Formula, Symmetry, Case, Functional, Result
ordered PtS0.5Se1.5, -, "two-dimensional crystal, both in-plane lattice constants changed by -2%", GGA-PBEsol, mean distance to the closest neighbouring atom 2.428 Å; vertical height h between the lowest and highest atoms 2.758 Å; smallest first-neighbour distance of sulfur 2.372 Å; longest center-to-vertex distance in the S coordination polyhedron 2.385 Å
Hf3TiN4, R-3m, -, MACE-MPA-0 (machine-learned potential), V/N 11 Å³ per atom